Within transition-state theory on optB88-vdW//r²SCAN+rVV10, the reaction O-H* + Hf(OiPr)4 → O-Hf(OiPr)3* + iPrOH (Hf(OiPr)4 = tetraisopropoxohafnium) at a full inhibitor layer of bis(dimethylamino)dimethylsilane (bound by SiMe2(NMe2)2 + H* → SiC4H12N* + C2H7N; 1.7 per nm²), less one molecule per cell, on a-HfO$_2$ with a surface OH coverage of 6.7 per nm² (in-plane cell area 1.19 nm², pressure of the gas 10 Pa) (remark: not checked against measurements; one patch of a glass that a learned potential made; with estimated vibrations) is found to have a log10(k$_{rev}$/s⁻¹) at 250 °C of 8.0, an Arrhenius desorption energy E$_{des}$ of the gaseous product, T = 250 °C of 0.73 eV, a log10 of the rate coefficient for desorption of the gaseous product in s⁻¹ at 250 °C of 10.3 and a log10 of the probability of reaction per gas-surface collision at 250 °C of 0.0.